Calculated properties

Crystal & Symmetry & Method & Result \\
\hline
cubic Li₃Bi & - & r²SCAN & centroid of the Li-projected phonon DOS 265 cm⁻¹; centroid of the Bi-projected phonon DOS 65 cm⁻¹ \\
strontium iron palladium oxide (Sr₂FePdO₆) & R3̄, no. 148 & r2SCAN+U & centroid of the Sr-projected phonon DOS 126 cm⁻¹; centroid of the Fe-projected phonon DOS 226 cm⁻¹; centroid of the Pd-projected phonon DOS 246 cm⁻¹; centroid of the O-projected phonon DOS 355 cm⁻¹ \\
barium nickel tantalum oxide (Ba₃NiTa₂O₉) & P3̄m1, no. 164 & r2SCAN+U & centroid of the Ba-projected phonon DOS 112 cm⁻¹; centroid of the Ni-projected phonon DOS 202 cm⁻¹; centroid of the Ta-projected phonon DOS 184 cm⁻¹; centroid of the O-projected phonon DOS 408 cm⁻¹ \\
VFeP & Pnma & r²SCAN & phonon band center 296 cm⁻¹; Debye temp. (from avg. phonon frequency) 567 K; largest phonon band gap 46 cm⁻¹; energy of zero-point lattice vibrations 55.0 meV per atom; specific isochoric heat capacity cv at T = 298 K 0.454 kJ/(kg K) \\